We ran evGW0@r²SCAN on ordered GaP₀.₈Sb₀.₂ [R3m] and found that its theoretical bandgap is 0.97 eV.
When Li₃Na₃H₄At₂ [C222] is calculated with HISS, the theoretical bandgap is 4.33 eV.
When AlNi₄Lu [F4̄3m] is calculated with HSE06, the theoretical bandgap is 0.00 eV.
In the lab, W3Ir (phase not stated) shows a band gap of 0 eV (a metal, no gap). We ran HSE06 on W3Ir [Pm-3n] and found that its theoretical bandgap is 0.00 eV.